When MgIrSn in F-43m is calculated with DFT-r2SCAN, the colour CIELAB (L*) is 81, the colour CIELAB (a*) is 2, the colour CIELAB (b*) is 5 and the colour CIELAB (C*) is 5.

We ran DFT-r2SCAN on Pd6ZnAl5 in Immm and found that its colour CIELAB (L*) is 84, its colour CIELAB (a*) is 8, its colour CIELAB (b*) is 53 and its colour CIELAB (C*) is 54.

When SrMgRu2Ge2 in P4mm is calculated with DFT-r2SCAN, the colour CIELAB (L*) is 72, the colour CIELAB (a*) is -5, the colour CIELAB (b*) is 4 and the colour CIELAB (C*) is 6.

When ZrRh6Ge3P in P-6m2 is calculated with DFT-r2SCAN, the colour CIELAB (L*) is 78, the colour CIELAB (a*) is -3, the colour CIELAB (b*) is 2 and the colour CIELAB (C*) is 3.

We ran DFT-r2SCAN on Ta4Mo3Mn in P4/mmm and found that its colour CIELAB (L*) is 78, its colour CIELAB (a*) is 0.00, its colour CIELAB (b*) is 0.00 and its colour CIELAB (C*) is 1.

We ran DFT-r2SCAN on Co2Ni4Cu in R-3m and found that its colour CIELAB (L*) is 84, its colour CIELAB (a*) is 2, its colour CIELAB (b*) is 1 and its colour CIELAB (C*) is 2.

When RhPd2Sn4 in R-3m is calculated with DFT-r2SCAN, the colour CIELAB (L*) is 81, the colour CIELAB (a*) is -1, the colour CIELAB (b*) is -1 and the colour CIELAB (C*) is 1.

When KTi3Bi5 in P6/mmm is calculated with r2SCAN+rVV10, the colour CIELAB (L*) is 70, the colour CIELAB (a*) is -8, the colour CIELAB (b*) is 1 and the colour CIELAB (C*) is 8.

When Ca3Ag2 in Immm is calculated with DFT-r2SCAN, the colour CIELAB (L*) is 89, the colour CIELAB (a*) is 1, the colour CIELAB (b*) is 6 and the colour CIELAB (C*) is 6.

We ran DFT-r2SCAN on B32 LiZn and found that its colour CIELAB (L*) is 96, its colour CIELAB (a*) is -3, its colour CIELAB (b*) is 11 and its colour CIELAB (C*) is 11.

When Ca2Cu2Ga3 in C2/m is calculated with DFT-r2SCAN, the colour CIELAB (L*) is 83, the colour CIELAB (a*) is -3, the colour CIELAB (b*) is 6 and the colour CIELAB (C*) is 7.

When Mg2Zn3Ga2 in C2/m is calculated with DFT-r2SCAN, the colour CIELAB (L*) is 87, the colour CIELAB (a*) is 1, the colour CIELAB (b*) is -6 and the colour CIELAB (C*) is 6.